First-principles data

| crystal | case | method | remark | binding energy Eb of the bromine 3d5/2 level with respect to the vacuum level of the surface without adsorbates (calibrated to one measured line) [eV] |
|---|---|---|---|---|
| AlN(0001) with its top Al layer fully capped by OH and H2O in a 3:1 ratio | Br atom (no bond to the surface; accepting 3 H bonds from O) of reacted HBr (split into Br (with no bond to the surface) and H (on O)), θ = 1.00 nm⁻² | HSE06 ΔSCF on r²SCAN+rVV10 geometries | its lab check passed, but had no case like this; the slab has an unscreened polarization field; the surface is metastable, as it has a lower form; the slab's own field lowers the top's lines by roughly 0.55 eV against the substrate's; other products may be lower | 72.68 |
| bare, unpassivated (110) In0.5Ga0.5As | Br atom (bonded to In of the surface) of reacted HBr (split into Br (on In) and H (on As)), θ = 0.69 nm⁻² | r²SCAN ΔSCF on r²SCAN+rVV10 geometries | its lab check passed, but had no case like this; the alloy is an ordered stand-in; other products may be lower | 72.86 |